DFT results

crystal & case & method & remark & O 1s XPS binding energy shift vs. the mean over O atoms in the defect-free film [eV] \\
\hline
underdense amorphous InGaZnO4 of density 4.75 g/cm³ & O atom (neighbours Ga at 1.82 Å (which has 4 O), Zn at 1.97 Å (4 O), Zn at 2.03 Å (4 O); H at 2.29 Å; 2.29 Å from the defect) at an O vacancy holding one H (charge -1; as H on metal; the missing O was bonded to 3 In; nearest metals In at 1.6 Å, In at 1.9 Å, In at 2.1 Å, Zn at 3.0 Å and Zn at 3.3 Å) & LAK ΔSCF on r2SCAN geometries & not checked against measurements; a learned potential made the glass; it may ionize in a larger cell; metals trap two of the electrons, and in HSE06 such forms are almost never as stable as charge +1; without the cell's charged background, about 0.2 eV higher per unit of positive charge & -0.71 \\